First-principles data

compound  symmetry  case  functional  remark  result
KTlI$_2$  R$\bar{3}$m, No. 166  Pb at the Tl position, 1 of 7 replaced  HSEsol  -  computed largest E$_g$ near the Fermi energy 2.656 eV; computed electronic gap between occupied and empty levels 0.719 eV; total magnetic moment per cell 1 μ_B; max. atomic spin moment m$_s$ 0.264 μ_B
HfTiZnN  Cmcm  -  PET-OMAD-S (machine-learned potential)  -  cell volume per atom 13 Å³ per atom
Nd$_2$O$_2$S  P$\bar{3}$m1, No. 164  (10$\bar{1}$1) face, 6.0 Å thick layer  MACE-MPA-0 (machine-learned potential)  -  surface energy σ 1.3 J/m²
L10 AuCu  P4/mmm, No. 123  Cd at the Au position, 1 of 16 replaced  DFT-r2SCAN  -  energy of substitution 0.1 eV
Rb$_2$AgTaS$_4$  Fddd, No. 70  (010) face, 13.5 Å thick layer  HSEsol  -  computed direct gap E$_g$,dir 2.964 eV
Ti$_2$Ag$_5$  I4/mmm, No. 139  -  SevenNet-0 (machine-learned potential)  -  lowest optical-branch frequency at the BZ center (negative for an imaginary mode) 42.58 cm^-1
LaYPo$_2$  P4/mmm, No. 123  -  HISS  doubtful: the k-mesh, or the interpolation on it, may be too coarse  average DOS within approximately ±0.4 eV of the Fermi level 0.678 states/eV per atom
Zr2Si  I4/mcm  Re substituting for Si, 12.5% Re  SG4  -  average DOS within approximately ±0.4 eV of the Fermi level 0.770 states/eV per atom
LaMn$_2$SiN  Cmcm, No. 63  -  DFT-PBEsol  not the ground state  unit-cell parameter a 3.805 Å; b-axis lattice constant 10.63 Å; unit-cell parameter c 6.941 Å; theoretical density 6.879 g/cm3; mean nearest-neighbour distance 2.096 Å; shortest interatomic distance 1.814 Å
Au$_4$Cu$_3$In  C2/m, No. 12  -  DFT-PBEsol  doubtful: it relaxed to a cell whose proportions differ from the given one's by over 8%  average DOS within approximately ±0.4 eV of the Fermi level 0.292 states/eV per atom
ordered SrTe$_{2.5}$Se$_{0.5}$  Cmm2, No. 35  -  r²SCAN+rVV10  -  absorption edge at α = 10 μm⁻¹ 1.643 eV; reflectivity at 589 nm 44.31 %; n at 589 nm 4.436; imaginary part of the refractive index at 589 nm 1.520; n at 193 nm 1.491; imaginary part of the refractive index at 193 nm 1.854
In8Al4P6Sb3As3  Cm  -  DFT-r2SCAN  -  ΔE$_f$ -0.4 eV per atom
KAgF$_5$  -  (100) film, around 13 Å in thickness, indices relative to the ordered structure's axes  HISS  -  computed bandgap energy 0.0 eV
Co3Si  I4/mmm  (100) surface, 7.1 Å film  DFT-PBEsol  -  magnetic moment per atom 0.8 μ_B/atom
ScIn$_2$S$_4$  Imma, No. 74  Ga at the In position (4-fold site), 1 of 8 replaced  DFT-PBEsol  -  energy of substitution -0.1 eV
La$_3$Ni$_2$Si$_3$  Cmcm, No. 63  -  DFT-PBEsol  without LO-TO splitting  highest-frequency Γ mode without LO–TO splitting 403 cm^-1